Calculated properties

PBEsol ΔSCF on r2SCAN+rVV10 geometries run on bare Pt(111), surface Pt atom (bonded to 9 Pt, and to Hf of the adsorbate; 0.1 Å above the adsorbate-free surface's top heavy atom) beside intact adsorbed HfCl4, coverage 0.94 per nm² (remark: its lab check passed, but had no case like this) finished: Pt 4f7/2 BE (vs. EF, one-point calibration to experiment) = 71.34 eV, ΔBE(Pt 4f7/2) vs. the substrate peak = 0.27 eV